DFT results

We ran r2SCAN+rVV10 on HgCd<sub>2</sub>Se<sub>3</sub> [Cc] and found that its B<sub>0</sub> is 54 GPa.
We ran r2SCAN meta-GGA on La3Ni2Si2N3 [I4/mmm] and found that its B<sub>0</sub> is 145 GPa.
We ran r2SCAN meta-GGA on Ca2SF2 [P-3m1] and found that its B<sub>0</sub> is 73 GPa.
We ran r2SCAN meta-GGA on Ta<sub>3</sub>Ga [P4<sub>2</sub>/n] and found that its B<sub>0</sub> is 198 GPa.
We ran r2SCAN meta-GGA on Ti<sub>2</sub>Ge<sub>3</sub> [Cmce] and found that its B<sub>0</sub> is 117 GPa.
When Ir<sub>3</sub>Si<sub>2</sub> [P-3m1] is calculated with DFT-LDA, the B<sub>0</sub> is 277 GPa.
We ran r2SCAN+rVV10 on AgCdGaTe3 [Cc] and found that its B<sub>0</sub> is 46 GPa.
We ran r2SCAN meta-GGA on Rb<sub>2</sub>Pb<sub>2</sub>Se<sub>3</sub> [C2/c] and found that its B<sub>0</sub> is 21 GPa.
We ran r2SCAN+rVV10 on thallium hexachlorostannate [Fm-3m] and found that its B<sub>0</sub> is 23 GPa.
We ran r2SCAN+rVV10 on Cd<sub>3</sub>TeS<sub>2</sub> [Fdd2] and found that its B<sub>0</sub> is 55 GPa.
When molybdenum digermanide [P6<sub>2</sub>22] is calculated with r2SCAN meta-GGA, the B<sub>0</sub> is 177 GPa.
We ran r2SCAN meta-GGA on LuTa<sub>3</sub>O<sub>9</sub> [P2<sub>1</sub>/m] and found that its B<sub>0</sub> is 154 GPa.
When AuPS<sub>4</sub> [P-1] is calculated with r2SCAN+rVV10, the B<sub>0</sub> is 15 GPa.
When Sc2OsIr [Fm-3m] is calculated with DFT (PBEsol), the B<sub>0</sub> is 183 GPa.
When Ti<sub>9</sub>C<sub>2</sub>N<sub>4</sub> [P-3c1] is calculated with DFT (PBEsol), the B<sub>0</sub> is 234 GPa.
We ran r2SCAN meta-GGA on Sc<sub>2</sub>SiS [I4<sub>1</sub>/amd] and found that its B<sub>0</sub> is 89 GPa.
When GeBr<sub>2</sub>F<sub>2</sub> [C2/c] is calculated with r2SCAN+rVV10, the B<sub>0</sub> is 9 GPa.
We ran r2SCAN+rVV10 on PbSnS<sub>2</sub> [P2<sub>1</sub>/m] and found that its B<sub>0</sub> is 35 GPa.
When trirutile cobalt tantalate is calculated with r2SCAN meta-GGA, the B<sub>0</sub> is 207 GPa.
We ran r2SCAN+rVV10 on Sc6Mg5Hg [Cmmm] and found that its B<sub>0</sub> is 57 GPa.
We ran r2SCAN meta-GGA on ZrOs [Pm-3m] and found that its B<sub>0</sub> is 220 GPa.
When Hf<sub>4</sub>BN<sub>3</sub> [C2/m] is calculated with r2SCAN meta-GGA, the B<sub>0</sub> is 249 GPa.
We ran r2SCAN meta-GGA on Hf<sub>2</sub>Re<sub>3</sub>Mn [P6<sub>3</sub>/mmc] and found that its B<sub>0</sub> is 228 GPa.
We ran r2SCAN meta-GGA on Sr<sub>8</sub>Cr<sub>7</sub>TeO<sub>32</sub> [P1] and found that its B<sub>0</sub> is 60 GPa.
When Y<sub>16</sub>Si<sub>31</sub>P [Fmm2] is calculated with DFT (PBEsol), the B<sub>0</sub> is 88 GPa.
When W<sub>3</sub>Cr<sub>5</sub> [Amm2] is calculated with DFT (PBEsol), the B<sub>0</sub> is 289 GPa.
When AuZnAl [F-43m] is calculated with r2SCAN meta-GGA, the B<sub>0</sub> is 106 GPa.
When CaPtZn [Cmcm] is calculated with r2SCAN meta-GGA, the B<sub>0</sub> is 87 GPa.
When Ta<sub>3</sub>B<sub>2</sub> [P4/mbm] is calculated with DFT-LDA, the B<sub>0</sub> is 289 GPa.
We ran r2SCAN meta-GGA on Hf<sub>6</sub>FeAl<sub>2</sub> [P-62m] and found that its B<sub>0</sub> is 117 GPa.
We ran r2SCAN meta-GGA on Ti3NiZn2 [P4mm] and found that its B<sub>0</sub> is 134 GPa.
We ran r2SCAN+rVV10 on BaNi2Sn2 [C2/m] and found that its B<sub>0</sub> is 56 GPa.